* aqueous-phase rupture of the Si–O linkage by H2O, facilitated by H<sub>3</sub>PO<sub>4</sub>, in titanium silicate modeled as the cluster SiF<sub>3</sub>-OTi(OH)<sub>3</sub>, 3 further explicit waters, etchant at 1 mol/L, associative path: PBE0-D3(BJ)/SMD//B3LYP-D4 (remark: this method missed its lab check; includes the metal's uptake of water; the metal may hold too few waters; forms with a further bridge, which can be much lower, were left out) free energy of the pre-reaction complex with respect to the isolated reactants at 25 °C 2.2 kJ/mol, free energy of the Si–O bond-forming transition state TS1 relative to the isolated reactants at 25 °C 26.3 kJ/mol, ΔG(INT1, adduct) at 25 °C relative to separated reactants 11.2 kJ/mol, Gibbs free energy change from the isolated reactants to the second transition state (hydrogen transfer) at 25 °C 10.4 kJ/mol, G<sub>rel</sub> of intermediate 2 (adduct, 25 °C, reference: reactants at infinite separation) 0.2 kJ/mol, Gibbs energy ΔG of transition state 3 (silicon–oxygen bond formation) at 25 °C with respect to the reactants at infinite separation 31.0 kJ/mol
* Cu (space group Fm-3m), ordered alloy with Cr on 1 of 16 Cu sites, neutral Cu15Cr cell of symmetry Im-3m, in tension along [110], other stresses relaxed: r²SCAN transverse strain along [001] at 8.8% tensile strain -8.7 %, transverse strain along [001] at 10% tensile strain -10.5 %
* AlN (P63mc) with Se on 1.39% of the N sites (6.7×10²⁰ cm⁻³), periodic array of neutral dopants, at the undoped r2SCAN lattice, site symmetry m, no spin-orbit coupling: TASK on r2SCAN geometries (remark: not checked against measurements) magnetic moment per dopant atom 1 μB, local magnetization on Se 0.00 μB, magnetic moment on the ligands of Se 0.14 μB
* monoclinic zirconia (space group P2<sub>1</sub>/c, monoclinic), Ni substitutional on Zr, charge 0, spin 1, about C1 symmetry, nucleus: Ni with 6 O at 1.86 to 2.18 Å, part of the defect and with the most spin: r2SCAN on HSE06 geometries (remark: a lower, rearranged state exists) site spin magnetisation (Voronoi-cell integration) 0.971 electrons
* hydroxylated (101) face of α-cristobalite SiO<sub>2</sub> with 4.9 OH nm⁻² present as single silanols, band of the La-O stretch of O bonded to Hf and La (mixed with the skeletal bend at Hf bonded to three N and O; 2 modes per cell) at the reacting site after the step La-O-H* + Hf(NMe2)4 → La-O-Hf(NMe2)3* + HNMe2 (earlier: LaCp3 binds at O-H and loses Cp as CpH, then H2O replaces the grafted group's Cp with OH, releasing CpH (twice)), 1.6 nm² cell: r2SCAN+rVV10 (remark: not checked against measurements; other bonds also changed, which the equation doesn't show; the product may have lower forms; less sure, as it couples to atoms that were held) per-cell infrared absorption intensity for light polarized normal to the surface 14 km/mol
* gas-phase abstraction ScCp2Cl + SiCl3 → ScCp2 + SiCl4: transition-state theory with Eckart tunneling on PW6B95-D3(BJ)//ωB97X-D3(BJ) (remark: not checked against measurements; in ωB97M-V at 300 °C it's limited by the products' separation, so only an upper bound; overstated, as the saddle lies below the reactants) common logarithm of the high-pressure limiting rate coefficient in cm³ molecule⁻¹ s⁻¹ at 100 °C -15.5, common logarithm of the high-pressure limiting rate coefficient in cm³ molecule⁻¹ s⁻¹ at 200 °C -14.5, common logarithm of the high-pressure limiting rate coefficient in cm³ molecule⁻¹ s⁻¹ at 300 °C -13.8, common logarithm of the high-pressure limiting rate coefficient in cm³ molecule⁻¹ s⁻¹ at 400 °C -13.4
* single Co adatom on Ta(110) with 0.25 ML Au substituted into the top layer: transition-state theory on r2SCAN+rVV10 (remark: not checked against measurements; the added element's arrangement is assumed; the prefactor is assumed, and may be tenfold off) adatom-surface atom exchange rate per path at 25 °C 0.00067 s⁻¹, adatom-surface atom exchange rate per path at 100 °C 0.98 s⁻¹, adatom-surface atom exchange rate per path at 250 °C 4000 s⁻¹, adatom-surface atom exchange rate per path at 400 °C 400000 s⁻¹
* clean 4H-SiC(11-20) after uptake of 0.9 HBr/nm², 1.07 nm² cell: r2SCAN+rVV10 mean Bader charge of added H bonded to 1 C 0.05 e, mean H-C bond distance for added H coordinated to 1 C 1.098 Å